* pristine RuAl(110), ordered monolayer of the alcohol C18H38O (R-OH → RO* + ½ H2, R = octadecyl), molecular coverage 3.19 nm⁻², 2 per periodic cell: rev-vdW-DF2 (remark: this kind of calculation missed its lab check; r2SCAN+rVV10's magnetism here may be an artefact; such tilts were far too large) mean θ$_{tilt}$ (tail axis to surface normal) 56.5 degrees
* Au(111) (clean surface), ordered monolayer of the amine C18H39N (R-NH2 → RNH2*, R = octadecyl), molecular coverage 5.49 nm⁻², 2 per periodic cell: rev-vdW-DF2 (remark: this kind of calculation missed its lab check; such tilts were far too large; without the herringbone reconstruction; not every molecule is bonded to the surface) mean θ$_{tilt}$ (tail axis to surface normal) 20 degrees
* pristine RuO$_{2}$(110), ordered monolayer of the carboxylic acid C9H18O2 (R-COOH → RCOO* + H*, R = octyl, H* on a surface anion), molecular coverage 3.4 nm⁻², 2 per periodic cell: rev-vdW-DF2 (remark: this kind of calculation missed its lab check; r2SCAN+rVV10's magnetism here may be an artefact; such tilts were far too large; without spin, though the layer may be magnetic) mean θ$_{tilt}$ (tail axis to surface normal) 54.5 degrees
* bare (001)-oriented monoclinic HfO$_{2}$ surface, ordered monolayer of the thiol C7H8S (R-SH → RS* + H*, R = benzyl, H* on a surface anion), molecular coverage 3.79 nm⁻², 2 per periodic cell: rev-vdW-DF2 (remark: this kind of calculation missed its lab check; such tilts were far too large) mean θ$_{tilt}$ (tail axis to surface normal) 36 degrees